Calculated properties

Task: estimate the hybrid DFT (HSE06) result for a neutral zirconium-on-molybdenum antisite in MoSeTe3Zr (P3m1) (24-atom supercell, referenced to the pure elements) (remark: doubtful: it includes the strain energy of another functional's geometry).
Answer: defect formation enthalpy ΔHf -1.20 eV

Q: What does DFT (PBEsol) give for Al4FeLa (Pmma)?
A: The frequency of the lowest Γ-point optical mode (negative values denote imaginary frequencies) is 95.59 cm^-1.